Computed values

At the PET-MAD-S 1.6 (machine-learned potential) level, CdS$_7$SeZn$_7$ in P3m1, #156 (remark: without LO-TO splitting) shows a highest zone-center phonon frequency of 343 cm-1.